r²SCAN predicts that strontium diazenide (SrN<sub>2</sub>) (space group I4/mmm, No. 139) (lattice fixed to that of CaN<sub>2</sub>) has an average DOS within approximately ±0.2 eV of the Fermi level of 0.428 states/eV per atom and a mean Fermi velocity ⟨v<sub>F</sub>⟩ of 6.024 10⁵ m/s.

GGA-PBEsol predicts that Ni<sub>3</sub>Co<sub>3</sub>FeMn (space group P-4m2, No. 115) (at 12 GPa) has a lattice parameter a of 3.450 angstrom, a c of 6.752 angstrom, a ρ<sub>calc</sub> of 9.581 g/cm³, an average distance from each atom to its closest neighbor of 2.406 angstrom, a shortest Fe nearest-neighbour distance of 2.399 angstrom and a maximum first-shell Fe–neighbour separation r<sub>max</sub> of 2.439 angstrom.